Calculated properties

Crystal; Symmetry; Case; Theory; Density of states within about 0.4 eV of the Fermi level [states/eV per atom]
tetragonal Hf2Zr3NbN6; P4mm; C-for-N substitution (next to 1 Hf and 5 Zr), 16.7% C-doped; vdW-DF3-opt2; 0.292